Computed values

* bare AlN(10-10), surface Al atom (bonded to 3 N, and to F of the adsorbate; level with the adsorbate-free surface's top heavy atom; one of 4 alike) beside reacted MoF6 (split into F4Mo (on Al and N) and 2 × F (on Al)), coverage 1.08 per nm²: r2SCAN ΔSCF on r2SCAN+rVV10 geometries (remark: its lab check passed, but had no case like this; its calibration, in a metal, may not carry over; other products may be lower) Al 2p3/2 core ionization energy (relative to the vacuum level of the surface with no adsorbate, calibrated using one experimental peak) 78.10 eV
* bare α-Al2O3(0001), surface Al atom (bonded to 3 O, and to F of the adsorbate; 0.4 Å above the adsorbate-free surface's top heavy atom) beside reacted SF4 (split into F3S (on O) and F (on Al)), coverage 0.73 per nm²: PBEsol ΔSCF on r2SCAN+rVV10 geometries (remark: its lab check passed, but had no case like this; its calibration, in a metal, may not carry over; other products may be lower) Al 2p3/2 core ionization energy (relative to the vacuum level of the surface with no adsorbate, calibrated using one experimental peak) 77.95 eV